Calculated properties

| Crystal | Case | Theory | Remark | Transition level below conduction band (+1/-1) [eV] |
|---|---|---|---|---|
| Cl_O defect in melt-quenched amorphous InGaZnO4 (quench rate: 270 K/ps) | at an O site originally bonded to Ga at 1.82 Å, Ga at 1.84 Å, In at 2.31 Å | DD-PBE0 | a learned potential made the glass; not checked against measurements; one site in one model; one of its charges may have a lower form; may include the glass's own relaxation; includes a lasting rearrangement of the glass | 0.13 |